Simulation summary

initially bare NiAl(110), after adsorbing 26.0 H per nm², reaction 1/2 H2(g) → H(surface), 0.92 nm² cell by r²SCAN+rVV10 (remark: this method missed its lab check; a rebuilt layer, which a real surface needn't reach) → mean ΔE_rxn from zero up to this coverage -0.04 eV, avg. reaction energy, initial coverage 17.3 nm⁻², final coverage as stated 0.32 eV
rearranged NH2- and NH-terminated amorphous Si3N4 surface at an adsorbed HCl coverage of 0.9 nm⁻², reaction HCl(g) → HCl(surface, split or whole), cell area 1.16 nm² by rev-vdW-DF2//r²SCAN+rVV10 (remark: not checked against measurements; a rebuilt layer, which a real surface needn't reach; its edge-sharing tetrahedra may be unusually reactive; one patch of a glass that a learned potential made) → mean ΔE_rxn from zero up to this coverage -2.11 eV
4H-SiC(0001), with one H on each top Si atom, after adsorbing 2.0 HF per nm², reaction HF(g) → HF(surface, split or whole), cell area 0.98 nm² by r²SCAN+rVV10 (remark: this method missed its lab check on metals; a rebuilt layer, which a real surface needn't reach; on the hexagonally stacked one of this polytype's two terraces) → mean ΔE_rxn from zero up to this coverage -1.00 eV, avg. reaction energy, initial coverage 1.0 nm⁻², final coverage as stated -1.98 eV
AlN(0001), with NH2 on three in four of the top Al atoms and NH3 on the rest, after adsorbing 8.0 HF per nm², reaction HF(g) → HF(surface, split or whole), 1.00 nm² cell by r²SCAN+rVV10 (remark: not checked against measurements; the polar slab has an unscreened field) → mean ΔE_rxn from zero up to this coverage -1.82 eV, avg. reaction energy, initial coverage 6.0 nm⁻², final coverage as stated -1.80 eV
initially unpassivated molybdenum (110) surface with fluorine adsorbed to an areal density of 7.2 atoms/nm², reaction HF(g) → F(surface) + 1/2 H2(g), cell area 0.84 nm² by rev-vdW-DF2//r²SCAN+rVV10 (remark: r2SCAN+rVV10 missed its lab check) → mean ΔE_rxn from zero up to this coverage -1.37 eV
initially bare cubic TaN(100), after replacing 1.3 N per nm² by O, reaction N(surface) + H2O(g) + 1/2 H2(g) → O(surface) + NH3(g), cell area 0.77 nm² by r²SCAN+rVV10 (remark: not checked against measurements; a rebuilt layer, which a real surface needn't reach; r2SCAN+rVV10's magnetism here may be an artefact; the starting surface has a lower form) → mean ΔE_rxn from zero up to this coverage -1.33 eV
restructured clean m-HfO2(001) after substituting 2 F for each of 11.4 O atoms per nm², reaction O(surface) + F2(g) → 2 F(surface) + 1/2 O2(g), cell area 1.05 nm² by RPBE//r²SCAN+rVV10 (remark: not checked against measurements; a rebuilt layer, which a real surface needn't reach) → mean ΔE_rxn from zero up to this coverage -4.31 eV
initially bare Ni(111), after adsorbing 14.4 S per nm², reaction H2S(g) → S(surface) + H2(g), 0.62 nm² cell by r²SCAN+rVV10 (remark: this method missed its lab check; a rebuilt layer, which a real surface needn't reach) → mean ΔE_rxn from zero up to this coverage -1.18 eV
F-adsorbed InP(110) (θ = 2.7 F/nm², initially adsorbate-free surface), reaction HF(g) → F(surface) + 1/2 H2(g), cell area 1.47 nm² by rev-vdW-DF2//r²SCAN+rVV10 (remark: r2SCAN+rVV10 missed its lab check on metals; a rebuilt layer, which a real surface needn't reach) → mean ΔE_rxn from zero up to this coverage -0.63 eV
initially bare Ru(0001), after adsorbing 15.9 F per nm², reaction F(g) → F(surface), 0.76 nm² cell by rev-vdW-DF2//r²SCAN+rVV10 (remark: r2SCAN+rVV10 missed its lab check) → mean ΔE_rxn from zero up to this coverage -3.84 eV
Si(111), with one H on each top Si atom, after replacing 7.8 H per nm² by F, reaction H(surface) + 1/2 F2(g) → F(surface) + 1/2 H2(g), 1.15 nm² cell by HSE06//r²SCAN+rVV10 (remark: r2SCAN+rVV10 missed its lab check on metals) → mean ΔE_rxn from zero up to this coverage -3.68 eV
initially pristine α-MoO3(010) after substitution of 2 F for each of 7.0 O atoms per nm², reaction O(surface) + 2 HF(g) → 2 F(surface) + H2O(g), cell area 1.29 nm² by RPA@PBEsol//r²SCAN+rVV10 (remark: not checked against measurements; a rebuilt layer, which a real surface needn't reach; the slab may be too thin) → mean ΔE_rxn from zero up to this coverage -0.14 eV
rearranged form of fluorinated rutile TiO2(110), with terminal F and bridging F, after replacing 1.7 O per nm² by 2 F each, reaction O(surface) + F2(g) → 2 F(surface) + 1/2 O2(g), cell area 1.15 nm² by RPBE//r²SCAN+rVV10 (remark: not checked against measurements; a rebuilt layer, which a real surface needn't reach; sensitive to the slab's thickness) → mean ΔE_rxn from zero up to this coverage -3.92 eV
initially bare bixbyite In2O3(111), after replacing 10.1 O per nm² by S, reaction O(surface) + 1/2 S2(g) → S(surface) + 1/2 O2(g), cell area 1.78 nm² by RPBE//r²SCAN+rVV10 (remark: not checked against measurements; a rebuilt layer, which a real surface needn't reach) → mean ΔE_rxn from zero up to this coverage 1.05 eV
Si0.5Ge0.5(100)-2×1 with one H per dimer atom, post-adsorption of 4.9 HCl/nm², reaction HCl(g) → HCl(surface, split or whole), cell area 1.23 nm² by HSE06//r²SCAN+rVV10 (remark: r2SCAN+rVV10 missed its lab check on metals; a rebuilt layer, which a real surface needn't reach; one random arrangement of the alloy) → mean ΔE_rxn from zero up to this coverage -0.57 eV, avg. reaction energy, initial coverage 3.3 nm⁻², final coverage as stated -0.48 eV
initially unpassivated aluminum (110) surface with chlorine adsorbed to an areal density of 13.3 atoms/nm², reaction 1/2 Cl2(g) → Cl(surface), cell area 0.90 nm² by rev-vdW-DF2//r²SCAN+rVV10 (remark: r2SCAN+rVV10 missed its lab check; a rebuilt layer, which a real surface needn't reach) → mean ΔE_rxn from zero up to this coverage -2.24 eV, avg. reaction energy, initial coverage 8.9 nm⁻², final coverage as stated -2.13 eV
initially unpassivated copper (110) surface with fluorine adsorbed to an areal density of 2.8 atoms/nm², reaction F(g) → F(surface), cell area 0.72 nm² by r²SCAN+rVV10 (remark: this method missed its lab check) → mean ΔE_rxn from zero up to this coverage -4.32 eV
initially bare amorphous InGaZnO4, after replacing 1.7 O per nm² by 2 Cl each, reaction O(surface) + Cl2(g) → 2 Cl(surface) + 1/2 O2(g), 1.16 nm² cell by r²SCAN+rVV10 (remark: not checked against measurements; one patch of a glass that a learned potential made) → mean ΔE_rxn from zero up to this coverage -2.29 eV
initially unpassivated platinum (111) surface with bromine adsorbed to an areal density of 11.2 atoms/nm², reaction 1/2 Br2(g) → Br(surface), cell area 0.80 nm² by rev-vdW-DF2//r²SCAN+rVV10 (remark: r2SCAN+rVV10 missed its lab check; a rebuilt layer, which a real surface needn't reach; r2SCAN+rVV10's magnetism here may be an artefact) → mean ΔE_rxn from zero up to this coverage -1.03 eV, avg. reaction energy, initial coverage 7.5 nm⁻², final coverage as stated -0.60 eV
hydroxylated monoclinic ZrO2(-111), with 4.5 bridging OH per nm², after replacing 3.0 OH per nm² by Cl, reaction OH(surface) + 1/2 Cl2(g) → Cl(surface) + 1/2 O2(g) + 1/2 H2(g), 1.33 nm² cell by rev-vdW-DF2//r²SCAN+rVV10 (remark: not checked against measurements) → mean ΔE_rxn from zero up to this coverage 1.13 eV
fluorinated ZnO(10-10) (wurtzite, rearranged, with F) + 1.5 adsorbed HF per nm², reaction HF(g) → HF(surface, split or whole), cell area 1.34 nm² by RPBE//r²SCAN+rVV10 (remark: not checked against measurements; a rebuilt layer, which a real surface needn't reach) → mean ΔE_rxn from zero up to this coverage -0.73 eV, avg. reaction energy, initial coverage 0.7 nm⁻², final coverage as stated -0.92 eV
Cl-adsorbed TiN(100) (θ = 1.4 Cl/nm², initially adsorbate-free surface), reaction 1/2 Cl2(g) → Cl(surface), cell area 0.71 nm² by RPBE//r²SCAN+rVV10 (remark: not checked against measurements) → mean ΔE_rxn from zero up to this coverage -2.27 eV
initially clean a-Al2O3 after O → 2 Cl exchange at 7.2 O sites per nm², reaction O(surface) + 2 HCl(g) → 2 Cl(surface) + H2O(g), cell area 1.11 nm² by RPBE//r²SCAN+rVV10 (remark: not checked against measurements; a rebuilt layer, which a real surface needn't reach; one patch of a glass that a learned potential made) → mean ΔE_rxn from zero up to this coverage -0.38 eV, avg. reaction energy, initial coverage 5.4 nm⁻², final coverage as stated -0.13 eV
initially bare RuAl(110), after adsorbing 4.0 S per nm², reaction H2S(g) → S(surface) + H2(g), 1.00 nm² cell by rev-vdW-DF2//r²SCAN+rVV10 (remark: r2SCAN+rVV10 missed its lab check; r2SCAN+rVV10's magnetism here may be an artefact) → mean ΔE_rxn from zero up to this coverage -2.23 eV